First-principles data

| formula | space group | system | theory | remark | result |
|---|---|---|---|---|---|
| CeMg2Ag4 | I4/mmm, tetragonal | - | r2SCAN | - | mean net atomic charge of Ce from Bader analysis 1.50 e; mean net atomic charge of Mg from Bader analysis 1.48 e; mean net atomic charge of Ag from Bader analysis -1.12 e |
| CaCuRhO4 | C2/c, monoclinic | - | r2SCAN+U | - | principal component of the electric field gradient at the calcium site 4.06 ×10²¹ V/m²; η of the EFG at Ca 0.46; absolute value of the nuclear quadrupole coupling constant of calcium 4.00 MHz; highest-frequency Ca NQR line 0.840 MHz; principal component of the electric field gradient at the copper site -10.0 ×10²¹ V/m²; η of the EFG at Cu 0.39 |
| MgIr2Sn | P4/mmm, tetragonal | - | r2SCAN | - | absolute value of the nuclear quadrupole coupling constant of iridium 348 MHz; highest-frequency Ir NQR line 182 MHz |
| Fe2Ni2Ir | C2/m, monoclinic | - | r2SCAN with spin–orbit coupling | - | orbital moment μL of Fe for spins parallel to [0.19 0 1] 0.077 μB; orbital moment μL of Ni for spins parallel to [0.19 0 1] 0.040 μB; orbital moment μL of Ir for spins parallel to [0.19 0 1] 0.089 μB; orbital moment μL of Fe for spins parallel to [1 0 0.72] 0.071 μB; orbital moment μL of Ni for spins parallel to [1 0 0.72] 0.058 μB; orbital moment μL of Ir for spins parallel to [1 0 0.72] 0.084 μB |
| Ir2Se3 | R-3c | - | r2SCAN | - | polaronic hole mass 0.43 m_0 |
| Ag2AuNpCl8 | P-1, triclinic | 197Au Mössbauer spectrum | r2SCAN | - | quadrupole splitting ΔEQ of Au -1.87 mm/s; principal component of the electric field gradient at the gold site -17.5 ×10²¹ V/m²; η of the EFG at Au 0.20 |
| NaAu2Sb2 | C2/m | - | r2SCAN+rVV10 | - | principal component of the electric field gradient at the gold site 25.0 ×10²¹ V/m²; η of the EFG at Au 0.76 |
| SrMg2Ir | Cmcm | 193Ir Mössbauer spectrum | r2SCAN | - | quadrupole splitting ΔEQ of Ir 1.22 mm/s; principal component of the electric field gradient at the iridium site 7.02 ×10²¹ V/m²; η of the EFG at Ir 0.89 |
| SrAuIn | Pnma, orthorhombic | 197Au Mössbauer spectrum | r2SCAN | - | quadrupole splitting ΔEQ of Au 2.51 mm/s; principal component of the electric field gradient at the gold site 23.6 ×10²¹ V/m²; η of the EFG at Au 0.04 |
| Nb3Mn2Al3 | Immm | - | r2SCAN | - | θCW 33 K |
| Y3AlO | Cmcm, orthorhombic | - | r2SCAN | - | net magnetic moment μ 0.00 Bohr magnetons per atom |
| Nb5Ga13 | Cmmm, orthorhombic | - | r2SCAN with spin–orbit coupling | The undoped crystal's own electrons and holes change the coefficient by 10 μV/K or more up to 10²¹ per cm³ at 300 K, up to 10²¹ at 600 K and up to 10²¹ at 900 K, and the second set's often at heavier doping and lower temperature too. Those values hang on the overlap, and on giving electrons and holes the same relaxation time. HSE06 gives these bands no gap | Seebeck coefficient along a at zero doping and T = 300 K 19 μV K⁻¹; Seebeck coefficient along a at zero doping and T = 600 K 37 μV K⁻¹; Seebeck coefficient along a at zero doping and T = 900 K 54 μV K⁻¹; thermopower S (undoped, b direction, 300 K) 13 μV K⁻¹; thermopower S (undoped, b direction, 600 K) 18 μV K⁻¹; thermopower S (undoped, b direction, 900 K) 24 μV K⁻¹ |
| MnPd9Sn2 | P4/mmm, tetragonal | - | r2SCAN with spin–orbit coupling | - | orbital contribution to the Mn magnetic moment with spins oriented along the c axis 0.015 μB; m_orb(Mn) for M ∥ a 0.015 μB |
| Ca2Bi2O5 | P-1, triclinic | electron transport | r2SCAN with spin–orbit coupling | - | peak thermoelectric power factor per relaxation time at 900 K 3.4 ×10¹⁰ W/(m K² s) |
| RhAu2Bi8 | C2/m | - | r2SCAN+rVV10 | - | principal component of the electric field gradient at the gold site -13.9 ×10²¹ V/m²; η of the EFG at Au 0.33; absolute value of the nuclear quadrupole coupling constant of gold 184 MHz; highest-frequency Au NQR line 93.6 MHz |
| Pu2(CN2)N2 | P-3m1 | - | r2SCAN | - | spin splitting between the valence band edges 0.71 eV; energy of the other spin channel's band edge above the conduction band minimum 1.12 eV |